Computed values

compound  symmetry  functional  plasma frequency [eV]  rms Fermi velocity [×10⁵ m/s]  resistivity times mean free path [×10⁻¹⁶ Ω m²]  lowest plasma frequency [eV]  highest plasma frequency [eV]  resistivity times mean free path along best axis [×10⁻¹⁶ Ω m²]
TiCoGa2  Cmcm  r2SCAN  3.32  3.48  17.2  2.85  3.92  12.4